Compound	Space group	Case	Theory	Remark	Result
BN	F4̄3m, #216	antisite B on the N sublattice, spin magnetic moments of 0 and 1 μB in charge states +2 and +1, respectively	DFT-r2SCAN	the spin is unsure; one charge would lose its carrier to a band; such values missed their lab check	emission width at 0 K (electron capture at charge +2) 0.52 eV
atomic gold adsorbed on suspended monolayer 2H-WS₂ subjected to 2% equibiaxial tension	-	-	DFT-HSE06	such values missed their lab check	transition level above valence band (+1/0) 0.45 eV; transition level below conduction band (+1/0) 1.43 eV; transition level relative to the vacuum level (+1/0) -5.58 eV
amorphous mixed oxide of indium, gallium and zinc in the atomic proportions 2:3:1	-	Ga atom (bonded to 4 O at 1.80 to 2.02 Å), defect-free, melt-quenched sample 6	LAK on r2SCAN geometries	such values missed their lab check; a learned potential made the glass	quadrupole coupling C_Q of ⁷¹Ga 35.0 MHz
CH₂OH/Ir(211) with 1.6 acac nm⁻² preadsorbed	-	1.82 nm² cell, acac: acetylacetonate	r2SCAN+rVV10//rev-vdW-DF2	the same calculation in rev-vdW-DF2 missed its lab check on clean surfaces; the layer has a lower arrangement that the search missed; the search may have missed a lower arrangement of the layer	formation energy (against CH4(g), H2O(g) and H2(g)) 0.21 eV